First-principles data

Q: What does PBEsol give for the (10-11) surface of Tb2O3 (P-3m1) (8.3 Å film)?
A: The spin polarisation in the vicinity of the Fermi level is -92.65 % and the largest single-site spin moment (m_max) is 5.961 μB.

Q: What does HSEsol give for Cr replacing Co (Cr_Co) in Co3Si (P63/mmc) (substituted fraction x = 1/18)?
A: The spin polarisation in the vicinity of the Fermi level is -11.09 %, the cell spin magnetic moment is 29.92 μB and the largest single-site spin moment (m_max) is 2.805 μB.

Q: What does r2SCAN give for vanadium replacing Cr in CrRu2Sn (R-3m) (substituted fraction x = 1/8)?
A: The spin polarisation in the vicinity of the Fermi level is 11.48 %, the cell spin magnetic moment is 2.309 μB and the largest single-site spin moment (m_max) is 2.748 μB.

Q: What does PBEsol give for Sc2ZrCo3 (P-3m1)?
A: The spin polarisation in the vicinity of the Fermi level is 14.75 % and the largest single-site spin moment (m_max) is 0.633 μB.